compound	symmetry	theory	remark	MgGeZn2O4–MgGeZn2S4 mixing energy (Pmm2 endmembers as reference) [meV/atom]
MgGeZn2SO3	Pmm2, no. 25	HSE	doubtful: the cell and its end members may not have kept one structure	31.39